Calculated properties

Co(0001) (one adatom), reaction Co(CO)3* + CO(g) → Co(CO)4* at the added Co atom (originally bonded to 3 Co), 1.31 nm² supercell by r²SCAN+rVV10 (remark: not checked against measurements; a state may be metastable) → energy change on ligand uptake -1.74 eV
the aqueous cleavage of the Si-N bond of Si(NH2)3-NHBH2 (a cluster model of SiBN) by water, 3 further explicit waters, in pure water, associative path by ωB97M-V/SMD//B3LYP-D4 (remark: this method missed its lab check) → product complex (PC) electronic energy relative to infinitely separated reactants -115.1 kJ mol⁻¹
α-cristobalite SiO2(101) with 4.9 F per nm², etch step (*O)2SiF2 + ClF3(g) → (*O)SiF3 + *OClF2 (ClF3 breaking the Si-O back bond; once the site has reacted with 1 HF), 1.63 nm² cell by rev-vdW-DF2//r²SCAN+rVV10 (remark: not checked against measurements; other bonds change too) → product energy minus the sum of the isolated reactant energies -0.26 eV
gas-phase dissociation Hf(SiMe3)(OMe)3⁺ → Hf(SiMe3)(OMe)2 + OCH3⁺ (rearranged) by ωB97M-V//ωB97X-D3(BJ) (remark: not checked against measurements) → dissociation energy (T = 0 K) 5.60 eV
amorphous In-Ga-Zn-O (In:Ga:Zn = 3:1:1), In atom (bonded to 6 O; 3.74 Å from the defect) at an O vacancy holding one H (charge +1; as H on metal; the missing O was bonded to 2 In and 2 Zn; nearest metals Zn at 2.0 Å, In at 2.1 Å, In at 2.4 Å, Zn at 2.6 Å and Zn at 3.1 Å) by DFT-r2SCAN (remark: such values missed their lab check, which had only other elements; a learned potential made the glass) → ¹¹⁵In quadrupolar coupling constant C_Q -281 MHz, quadrupole asymmetry parameter η 0.52
surface step H2O* + Cl* ⟶ HCl* + OH* on NiSi2(111) terminated by Si by harmonic transition-state theory on rev-vdW-DF2 (remark: this method missed its lab check on barriers; a lower minimum lies just before the saddle) → log10 of the forward reaction rate per site in s⁻¹ at unit coverages and 200 °C 11.4, log10 of the forward reaction rate per site in s⁻¹ at unit coverages and 300 °C 11.4, log10 of the forward reaction rate per site in s⁻¹ at unit coverages and 400 °C 11.4
Se + Br system (two neutral atoms in free space), lowest state found, E(AB) − E(A) − E(B) by scalar-relativistic Hartree-Fock (remark: not checked against measurements) → interatomic potential energy U(r) at r = 1.3 Å 42.97 eV, interatomic potential energy U(r) at r = 1.4 Å 27.71 eV, interatomic potential energy U(r) at r = 1.5 Å 17.39 eV, interatomic potential energy U(r) at r = 1.6 Å 10.50 eV, interatomic potential energy U(r) at r = 1.8 Å 3.030 eV, interatomic potential energy U(r) at r = 2 Å 0.073 eV
gas-phase reaction NiCl2(PMe3)2 → NiCl2(PMe3) + PMe3 by a collision-limit estimate on ωB97M-V//PBE0-D3(BJ) (remark: not checked against measurements; unsure, as CCSD(T) disagrees; a ground state's spin is unsure) → upper-bound log10 k(p→∞) at 200 °C, with k in s⁻¹ 6.8, upper-bound log10 k(p→∞) at 300 °C, with k in s⁻¹ 9.2, upper-bound log10 k(p→∞) at 400 °C, with k in s⁻¹ 10.8
Si(100)-(2×1), with one H on each dimer atom, etch step (*Si)2(*SiH)SiH + H2(g) → (*Si)(*SiH)SiH2 + *SiH (H2 breaking the Si-Si back bond), 1.18 nm² cell by r²SCAN+rVV10 → length of the new Si-H bond in the product (shorter of two) 1.48 Å, length of the new Si-H bond in the product (longer of two) 1.49 Å
a free-standing (0001) film of 6 cation layers cut from wurtzite (P63mc) AlN, 2×2 cell, with 3 × (F⁻ added on the positive face and H⁺ added on the negative face) per 33 Å² cell by PBEsol on r²SCAN+rVV10 geometries (remark: not checked against measurements; sensitive to the arrangement of H) → electron potential energy in vacuum outside the positive polar surface minus that outside the negative one 5.26 eV
gaseous ZrBr2 by PBE0-D3(BJ) (remark: a ground state's spin is unsure) → magnitude of the dipole moment 1.55 D, orbital energy of the HOMO -5.76 eV, theoretical ΔE_HOMO-LUMO 2.90 eV, zero-point vibrational correction 3.4 kJ mol⁻¹, S° at T = 298 K 331 J/(mol K), ω of the strongest IR band (harmonic) 307 cm⁻¹
N + Mn system (two neutral atoms in free space), vs. E_cm, classical scattering on the repulsive part of V(r), lowest state found by scalar-relativistic r²SCAN (remark: not checked against measurements) → momentum transfer cross-section σ_mt at a collision energy of 100 eV 1.85 Å², momentum transfer cross-section σ_mt at a collision energy of 300 eV 1.12 Å², momentum transfer cross-section σ_mt at a collision energy of 1000 eV 0.539 Å², momentum transfer cross-section σ_mt at a collision energy of 3000 eV 0.222 Å²